{"compound": "the gas-phase dissociation O3⁺ (much stretched) → O2⁺ + O", "system": "parent molecule: ozone", "method": "ωB97M-V//ωB97X-D3(BJ)", "remark": "not checked against measurements; spin-contaminated; DFT may falsely share the charge between the ion's pieces", "energy of dissociation at 0 K [eV]": 0.73}
{"compound": "SiCl3Br⁻(g) → SiCl3⁻(g) + Br(g)", "method": "ωB97M-V//ωB97X-D3(BJ)", "remark": "not checked against measurements", "energy of dissociation at 0 K [eV]": 1.77}
{"compound": "the gas-phase dissociation InHMe⁻ → InH⁻ + CH3", "method": "ωB97M-V//ωB97X-D3(BJ)", "remark": "not checked against measurements", "energy of dissociation at 0 K [eV]": 2.15}
{"compound": "gas-phase dissociation Ir(iPr-amd)(CO)⁺ → Ir(CO) + iPr-amd⁺ (rearranged)", "system": "iPr-amd: N,N'-diisopropylacetamidinato", "method": "ωB97M-V//ωB97X-D3(BJ)", "remark": "not checked against measurements", "energy of dissociation at 0 K [eV]": 2.55}
{"compound": "the gas-phase dissociation ZrF4(NH3)⁺ (in loosely held pieces) → ZrF4⁺ + NH3", "method": "ωB97M-V//ωB97X-D3(BJ)", "remark": "not checked against measurements", "energy of dissociation at 0 K [eV]": 4.34}
{"compound": "reaction MoH2F3⁺(g, rearranged) → MoHF3(g) + H⁺(g)", "method": "ωB97M-V//ωB97X-D3(BJ)", "remark": "not checked against measurements", "energy of dissociation at 0 K [eV]": 6.40}
{"compound": "the gas-phase dissociation RuH2(CO)2⁻ → RuH(CO)2 + H⁻", "method": "ωB97M-V//ωB97X-D3(BJ)", "remark": "not checked against measurements", "energy of dissociation at 0 K [eV]": 3.54}
{"compound": "gas-phase dissociation SiMe(OEt)⁺ → SiMe⁺ + OEt", "method": "ωB97M-V//ωB97X-D3(BJ)", "remark": "not checked against measurements; a structure keeps a stray imaginary mode", "energy of dissociation at 0 K [eV]": 3.67}
{"compound": "gas-phase cleavage of the parent ion CCl2Br⁺ into the fragment ion CClBr⁺ and atomic Cl", "method": "ωB97M-V//ωB97X-D3(BJ)", "remark": "not checked against measurements", "energy of dissociation at 0 K [eV]": 3.98}
{"compound": "the gas-phase dissociation GeH(NH2)⁻ → GeH⁻ + NH2", "method": "ωB97M-V//ωB97X-D3(BJ)", "remark": "not checked against measurements", "energy of dissociation at 0 K [eV]": 2.78}
{"compound": "the gas-phase dissociation TiF4(thf)⁻ → TiF4⁻ + THF", "system": "thf: tetrahydrofuran", "method": "ωB97M-V//ωB97X-D3(BJ)", "remark": "not checked against measurements", "energy of dissociation at 0 K [eV]": 0.31}
{"compound": "gas-phase dissociation Mo(CO)5(CNMe)⁺ → Mo(CO)4(CNMe)⁺ + CO", "system": "CNMe: methyl isocyanide", "method": "ωB97M-V//ωB97X-D3(BJ)", "remark": "not checked against measurements; far from the other functionals", "energy of dissociation at 0 K [eV]": 1.43}
{"compound": "removal of one neutral SiH3O fragment from the free AlCl(OSiH3)⁻ ion to leave AlCl⁻", "method": "ωB97M-V//ωB97X-D3(BJ)", "remark": "not checked against measurements", "energy of dissociation at 0 K [eV]": 5.71}
{"compound": "unimolecular gas-phase decomposition of the rearranged ScCl3(C2H4) monocation to ScCl2(C2H4)⁺ + Cl", "method": "ωB97M-V//ωB97X-D3(BJ)", "remark": "not checked against measurements", "energy of dissociation at 0 K [eV]": 1.38}
{"compound": "gas-phase dissociation CH3CHFCH3⁺ → iPr⁺ + F", "system": "parent molecule: 2-fluoropropane", "method": "ωB97M-V//ωB97X-D3(BJ)", "remark": "not checked against measurements", "energy of dissociation at 0 K [eV]": 1.39}
{"compound": "gas-phase dissociation SiMe2(SiH3)⁻ → SiMe2 + SiH3⁻", "method": "ωB97M-V//ωB97X-D3(BJ)", "remark": "not checked against measurements", "energy of dissociation at 0 K [eV]": 2.14}